DFT results

According to r2SCAN+rVV10, the reaction SiCl3* → SiCl2* + Cl* (further dissociation; following Si2Cl6 → SiCl3* + SiCl3*; the grafted Si is bonded to one O of the surface; SiCl3 = trichlorosilyl) on clean (10-10) facet of wurtzite-phase ZnO (1.34 nm² surface cell) (remark: not checked against measurements) has a reaction energy of -0.72 eV.

At the rev-vdW-DF2 level, the reaction CCCHC(CF2)O* → CCCHC(CF)O* + F* on Al/Cu-terminated θ-CuAl2(101) (remark: not checked against measurements) shows a reaction energy (each species adsorbed separately) of -1.53 eV.

According to RPBE//rev-vdW-DF2, the reaction Ta(NH3)Cp(CO)4* → Ta(NH3)Cp(CO)3* + CO* on N-terminated ε-TaN(10-11) (remark: this method puts whole depositions too far uphill) has a reaction energy (each species adsorbed separately) of -0.99 eV.

At the r2SCAN on r2SCAN+rVV10 geometries level, the reaction Ca-O + HF → Ca-F + H-O of one molecule with one Ca-O bond in a-CaMgSi2O6 (at a representative 2.43 Å Ca–O bond, with the attacked Ca coordinated by 7 O, and the leaving O by 1 Si and 3 Ca at 105°, 110° and 117° to that bond) (remark: the same calculation in r2SCAN+rVV10 missed its lab check on reaction energies; a learned potential made the glass; other bonds change too; the search is unsure in glasses with a metal) shows a reaction energy (from the free gas and the empty glass, negative if favourable) of -0.07 eV.

At the r2SCAN+rVV10//rev-vdW-DF2 level, the reaction CF3C(O)O* → CF2C(O)O* + F* on Ir(100) (remark: not checked against measurements) shows a reaction energy (each species adsorbed separately) of -0.25 eV.

At the r2SCAN+rVV10 level, the etch step (*Si)SiF3 → *SiF + SiF2(g) (SiF2 leaving; once the site has reacted with 2 HF) on H-covered Si(110) with one adatom bound to each topmost Si (1.25 nm² surface cell) (remark: this method missed its lab check on desorption; may include the relief of strain in an etched pit) shows a reaction energy (to the separated products) of 1.09 eV and a desorption energy of the gaseous product of 0.31 eV.

According to rev-vdW-DF2, the loss of one I atom from adsorbed SiCl2I to the Co/Si-terminated CoSi2(110) surface, leaving SiCl2* and I* (remark: not checked against measurements) has a reaction energy (each species adsorbed separately) of -0.02 eV.

At the RPBE//r2SCAN+rVV10 level, the etch step COF2(g) → COF (on 1 As) + F (on 1 In) (COF2 breaking its C-F bond) on adsorbate-free In0.5Ga0.5As(110) (1.46 nm² surface cell) (remark: not checked against measurements; the alloy is an ordered stand-in) shows a reaction energy (from the separated reactants to the product) of -0.26 eV.

At the RPBE//r2SCAN+rVV10 level, the etch step (*Ge)2GeF2 + Cl(g) → (*Ge)GeClF2 + *Ge• (Cl• breaking the Ge-Ge back bond; once the site has reacted with 1 F2) on Ge(111) with every top Ge atom bearing a single F (1.25 nm² surface cell) (remark: not checked against measurements; an adsorbed atom starts beneath the surface; the path was followed in a higher electronic state; without the halogen atom's spin-orbit coupling) shows a reaction energy (from the separated reactants to the product) of -1.76 eV.

At the r2SCAN+rVV10 level, the reaction O-Zr(NEt2)3* + H2O → O-Zr(NEt2)2(OH)* + HNEt2 (co-reactant's ligand exchange; following O-H* + Zr(NEt2)4 → O-Zr(NEt2)3* + HNEt2; the grafted Zr is bonded to two O of the surface) on hydroxylated monoclinic ZrO2(-111), with 4.5 bridging OH per nm² (1.33 nm² cell) (remark: not checked against measurements; other bonds change too) shows a reaction energy (from the separated reactants to the separated products) of -1.01 eV and a reaction energy (from the separated reactants to the adsorbed products, before desorption) of -0.96 eV.

According to r2SCAN+rVV10//rev-vdW-DF2, the reaction HCHO* → HCO* + H* on Al/Cu-terminated η2-CuAl(001) (axes b < c < a) (remark: not checked against measurements) has a reaction energy (each species adsorbed separately) of 0.73 eV.

According to optB88-vdW//rev-vdW-DF2, the reaction AlH2(CH3O)* → AlH(CH3O)* + H* on Al-terminated D023-ZrAl3(110) (remark: this method puts whole depositions too far uphill) has a reaction energy (each species adsorbed separately) of 0.15 eV.

According to r2SCAN+rVV10, the reaction Se-Se + H2S → Se-SH + H-Se of one molecule with one Se-Se bond in amorphous GeSe2 (at one 2.35 Å bond picked as typical, with the attacked Se bonded to 1 Se and 1 Ge, and the leaving Se to 1 Se and 1 Ge at an angle of 94° to the bond) (remark: this method missed its lab check on reaction energies; a learned potential made the glass) has a reaction energy (from the free gas and the empty glass, negative if favourable) of 0.07 eV.

At the r2SCAN+rVV10 level, the etch step *Al + *OH + HF(g) → *Al-F + H2O(g) (HF turning OH into H2O) on alpha-Al2O3(1-102) bearing 4.1 terminal OH/nm² and 4.1 bridging OH/nm² (1.22 nm² surface cell) (remark: not checked against measurements) shows a reaction energy (from the separated reactants to the separated products) of -0.27 eV, a reaction energy (from the separated reactants to the separated products, at the best site found) of -0.56 eV and a reaction energy (from the separated reactants to the adsorbed products, before desorption) of -2.12 eV.

According to rev-vdW-DF2, the reaction SiHBr3* → SiBr3* + H* on Si-terminated HfSi(210) (axes b < c < a) (remark: not checked against measurements) has a reaction energy (each species adsorbed separately) of -0.41 eV.

According to PBE0-D3(BJ) on r2SCAN+rVV10 geometries, the reaction W-O + HF → W-F + H-O of one molecule with one W-O bond in amorphous WO3 (mean over 3 typical bonds) (remark: the same calculation in r2SCAN+rVV10 missed its lab check on reaction energies; a learned potential made the glass; its cells are open ones, with large voids; the search is unsure in glasses with a metal; at some sites the attacked bond doesn't fully break) has a reaction energy (from the free gas and the empty glass, negative if favourable) of 0.10 eV.